Simulation summary

An isolated [110] nanowire with a diameter of 0.86 nm, made of TiAl₃ in I4/mmm (D0₂₂ structure, 20 atoms per repeat, Al₁₅Ti₅) was studied in r²SCAN, where its N_broken/N_bulk for bonds no longer than 3.24 Å in the ideal cut equals 30 % and its undercoordinated atom fraction (as cut, before relaxation) equals 80 %.